* Cs2CuRuCl6 (space group P-3m1, no. 164): r2SCAN+rVV10 average volume per atom 25.7 A^3/atom
* Sr3CaNi (space group P21/m, no. 11): DFT (r2SCAN) average volume per atom 43.5 A^3/atom
* PdAg2Al6 (space group Immm, no. 71): DFT (r2SCAN) average volume per atom 18.0 A^3/atom
* NaPu(PO4)2 (space group C2/m, no. 12): r2SCAN+U average volume per atom 14.4 A^3/atom
* Mn3Sb(PO4)6 (space group R3, no. 146): r2SCAN+U average volume per atom 12.2 A^3/atom
* BaFeOsP2 (space group I-4m2, no. 119): DFT (r2SCAN) average volume per atom 19.3 A^3/atom
* Ta2Ni9Cu (space group P4/mmm): DFT (r2SCAN) average volume per atom 11.6 A^3/atom
* Sc6SbAs2P3 (space group C2/m, no. 12): DFT (r2SCAN) average volume per atom 20.4 A^3/atom